Calculated properties

Task: estimate the HISS+SOC result for the (100) face of cesium lead bromide (Cs2PbBr4) (C2/m, #12) (12.5 Å film) (remark: doubtful: it includes the strain energy of another functional's geometry).
Answer: surface energy 0.1 J/m2

Task: estimate the WC result for the (10-10) face of hafnium platinum phosphide (Hf6PtP2) (P-62m, #189) (12.7 Å film) (remark: doubtful: it includes the strain energy of another functional's geometry).
Answer: surface energy 1.8 J/m2

Task: estimate the hybrid DFT (HSE06) result for the (100) face of cerium iron phosphide (CeFe2P2) (I4/mmm, #139) (5.7 Å film) (remark: doubtful: it includes the strain energy of another functional's geometry).
Answer: surface energy 2.4 J/m2

Task: estimate the SG4 result for the (110) face of Y2Cu2Ga intermetallic (Cmmm, #65) (11.6 Å film) (remark: doubtful: it includes the strain energy of another functional's geometry).
Answer: surface energy 1.5 J/m2